Computed values

Calculations on KIrCl₆ [F4̄3m] with r2SCAN+rVV10 yield a real part of the dielectric constant at a wavelength of 633 nm of 2.1 and an ε″(633 nm) of 0.81. With DFT (r2SCAN), we obtain for Ba₂RhAuZn₆ [Fm3̄m] a real part of the dielectric constant at a wavelength of 633 nm of 12 and an ε″(633 nm) of 14. With DFT (r2SCAN), we obtain for La₃NiIn₁₁ [P4/mmm] a real part of the dielectric constant at a wavelength of 633 nm of -16 and an ε″(633 nm) of 26. With DFT (r2SCAN), we obtain for MgZrZn6 [Amm2] a real part of the dielectric constant at a wavelength of 633 nm of -2.8 and an ε″(633 nm) of 27. Calculations on Sc₂CuSi [Amm2] with DFT (r2SCAN) yield a real part of the dielectric constant at a wavelength of 633 nm of -0.14 and an ε″(633 nm) of 18. Calculations on La4SnTe2S [Imma] with r2SCAN+rVV10 yield a real part of the dielectric constant at a wavelength of 633 nm of 4.2 and an ε″(633 nm) of 7.8. Calculations on SrPdIn [C2/m] with DFT (r2SCAN) yield a real part of the dielectric constant at a wavelength of 633 nm of -9.4 and an ε″(633 nm) of 9.7. Calculations on Ba2CuGa5 [Cmcm] with DFT (r2SCAN) yield a real part of the dielectric constant at a wavelength of 633 nm of 3.3 and an ε″(633 nm) of 22. Calculations on BaAu₁₀In [Pmmm] with DFT (r2SCAN) yield a real part of the dielectric constant at a wavelength of 633 nm of -7.4 and an ε″(633 nm) of 13. With DFT (r2SCAN), we obtain for TbAl₃ [R3̄m] a real part of the dielectric constant at a wavelength of 633 nm of 0.41 and an ε″(633 nm) of 32. Calculations on ZrPtSb [Pnma] with DFT (r2SCAN) yield a real part of the dielectric constant at a wavelength of 633 nm of 5.0 and an ε″(633 nm) of 21. Calculations on VGa3 [I4/mmm] with DFT (r2SCAN) yield a real part of the dielectric constant at a wavelength of 633 nm of 22 and an ε″(633 nm) of 21.